Calculated properties

ordered CaMg5Al1.5Ga0.5 (C2, #5)
functional: DFT (PBEsol)
remark: doubtful: the cell and its end members may not have kept one structure
E_mix (ref. CaMg5Ga2 and CaMg5Al2, both Immm): 13.38 meV per atom